DFT results

[transition-state theory on HSE06-D3(BJ)//r²SCAN+rVV10] amorphous SiO2 surface with an OH density of 4.1 nm⁻², reaction O-H* + Ru(EtCp)2 → O-Ru(EtCp)* + EtCpH (Ru(EtCp)2 = bis(ethylcyclopentadienyl)ruthenium) at a full inhibitor layer of trimethoxy(propyl)silane (bound by Si(nPr)(OMe)3 + H* → SiC5H13O2* + CH4O; 2.8 per nm²), less one molecule per cell,, 1.45 nm² surface unit cell, gas-phase pressure of 10 Pa (remark: not checked against measurements; one patch of a glass that a learned potential made; the slab has a lower form; with estimated vibrations): log10(r_net / s⁻¹) per site at 150 °C, competing reactions neglected = -25.3, log10(r_net / s⁻¹) per site at 250 °C, competing reactions neglected = -21.1, log10(r_net / s⁻¹) per site at 350 °C, competing reactions neglected = -18.2